First-principles data

Within DFT-PBE, the (0001) face of hexagonal Gd2O3 (No. 164) (17.5 Å film) (remark: doubtful: it includes the strain energy of another functional's geometry) is found to have a surface energy per unit area of 0.63 J m-2.

Within DFT-PBEsol, the (1 0 0) face of PtCu5 (No. 12) (12.9 Å film) (remark: doubtful: it includes the strain energy of another functional's geometry) is found to have a surface energy per unit area of 1.64 J m-2.

Within DFT-r2SCAN, the (1 0 0) face of Ru5Rh2 (No. 12) (4.4 Å film) is found to have a surface energy per unit area of 2.81 J m-2.

The (0 0 1) face of SrMgO2 (No. 62) (10.8 Å film) was studied in SevenNet-l3i5 (machine-learned potential), where its surface energy per unit area equals 0.99 J m-2.

The (11-20) surface of CdSnSb2 (R3m) (4.6 Å film) was studied in DFT-PBE (remark: doubtful: it includes the strain energy of another functional's geometry), where its surface energy per unit area equals 0.26 J m-2.

Within DFT-PBEsol, the (1 0 0) face of ZrTiN (No. 65) (6.9 Å film) is found to have a surface energy per unit area of 2.17 J m-2.

The (1 1 0) face of B2 NiAl (4.1 Å film) was studied in PET-MAD-S 1.6 (machine-learned potential), where its surface energy per unit area equals 1.81 J m-2.

Within DFT-PBE, the (100) surface of Ag2Tl2AsCl (Pmn21) (9.2 Å film) is found to have a surface energy per unit area of 0.16 J m-2.

The (1 1 1) face of L12 TaCo3 (4.2 Å film) was studied in PET-MAD-S 1.6 (machine-learned potential), where its surface energy per unit area equals 2.92 J m-2.

The (10-10) face of WZ InAs (14.9 Å film) was studied in PBEsol+D3, where its surface energy per unit area equals 0.64 J m-2. Measurements on InAs (F-43m) find a surface energy of 0.43 J/m² (single crystal, (110) face, indentation).

The (0001) surface of Mo3InTe3 (P63/m) (11.5 Å film) was studied in DFT-r2SCAN, where its surface energy per unit area equals 0.81 J m-2.

Within DFT-PBEsol, the (1 1 0) face of EuZn3 (No. 225) (4.7 Å film) is found to have a surface energy per unit area of 0.81 J m-2.

The (1 0 0) face of In2Ga3As5 (No. 5) (9.2 Å film) was studied in DFT-PBEsol, where its surface energy per unit area equals 0.80 J m-2.

The (10-10) face of wurtzite GaP (13.3 Å film) was studied in PBE+D3 (remark: doubtful: it includes the strain energy of another functional's geometry), where its surface energy per unit area equals 0.88 J m-2. As measured, GaP (zinc-blende, F-43m) has a surface energy of 1.9 J/m² ((110) face).

Within DFT (LDA), the (010) surface of NiCu5 (C2/m) (11.3 Å film) (remark: doubtful: it includes the strain energy of another functional's geometry) is found to have a surface energy per unit area of 2.14 J m-2.

Within DFT-PBE, the (0 0 1) face of TiMo2 (No. 69) (19.7 Å film) (remark: doubtful: it includes the strain energy of another functional's geometry) is found to have a surface energy per unit area of 2.55 J m-2.